First-principles data

## GaLaLi2O4 (I-42m, tetragonal)
HSE results
minimum optical phonon frequency ω_min at the Γ point (imaginary modes negative): 159.5 1/cm

## HgCd3Sb4As4 (R3m, rhombohedral), +3% isotropic strain within the (0001) plane
CHGNet 0.3.0 (machine-learned potential) results
remark: doubtful: it relaxed to a cell whose proportions differ from the given one's by over 8%
minimum optical phonon frequency ω_min at the Γ point (imaginary modes negative): -37.83 1/cm

## antiperovskite InNi3N
MACE-MPA-0 (machine-learned potential) results
minimum optical phonon frequency ω_min at the Γ point (imaginary modes negative): 103.3 1/cm

## Cu2Si (Fm-3m, cubic)
HSE results
minimum optical phonon frequency ω_min at the Γ point (imaginary modes negative): 154.8 1/cm

## B7N5As2 (I-4m2, tetragonal)
MACE-MPA-0 (machine-learned potential) results
remark: doubtful: it relaxed to a cell whose proportions differ from the given one's by over 8%
minimum optical phonon frequency ω_min at the Γ point (imaginary modes negative): 123.3 1/cm

## TiHf2N2 (R-3m, rhombohedral)
GGA-PBEsol results
minimum optical phonon frequency ω_min at the Γ point (imaginary modes negative): 82.77 1/cm

## SnCd2Cs4Si (Amm2, orthorhombic), cell parameters taken from Cs4Zn2SnSi
HSE results
minimum optical phonon frequency ω_min at the Γ point (imaginary modes negative): 33.08 1/cm

## SnSrSO6 (P312, trigonal)
HSE results
minimum optical phonon frequency ω_min at the Γ point (imaginary modes negative): 130.1 1/cm

## AgYSe2 (C2/m, monoclinic), +0.5% isotropic strain within the (010) plane
r²SCAN results
minimum optical phonon frequency ω_min at the Γ point (imaginary modes negative): 45.81 1/cm
average electronic part of the relative permittivity: 6.913
n_∞ (orientational average): 2.629

## Ga4PSb3 (Cm), -2.4% biaxial strain in the (001) plane
GGA-PBEsol results
minimum optical phonon frequency ω_min at the Γ point (imaginary modes negative): 30.08 1/cm

## PdPtAuCu2 (Cm), at 10 GPa
PET-OMat-S (machine-learned potential) results
minimum optical phonon frequency ω_min at the Γ point (imaginary modes negative): 102.9 1/cm

## Zn4CsP2As (P4/mmm, tetragonal), cell parameters taken from CsCd4P2As
GGA-PBEsol results
minimum optical phonon frequency ω_min at the Γ point (imaginary modes negative): 12.59 1/cm